Simulation summary

| Crystal | Symmetry | Theory | Sommerfeld constant γ from r2SCAN [mJ/(mol K²)] |
|---|---|---|---|
| orthorhombic O1 Zr2 | Pnnm, #58 | r²SCAN with the coupling to phonons | 3.57 |
| orthorhombic La1 Li1 Mg2 | Cmcm, #63 | r²SCAN with the coupling to phonons | 9.53 |
| TiAlB4 | P6/mmm | r²SCAN with the coupling to phonons | 5.70 |
| monoclinic C6 Nb1 Ti3 W2 | C2/m, #12 | r²SCAN with the coupling to phonons | 18.18 |
| monoclinic C6 Nb1 Ti5 | C2/m, #12 | r²SCAN with the coupling to phonons | 7.07 |
| tetragonal B2 Ge1 Mo4 Tc1 | I4/mcm, #140 | r²SCAN with the coupling to phonons | 29.82 |
| cubic N8 Nb1 Y1 Zr6 | Fm-3m, #225 | r²SCAN with the coupling to phonons | 25.80 |
| trigonal Hf6 S1 Te2 | P-3m1, #164 | r²SCAN with the coupling to phonons | 7.10 |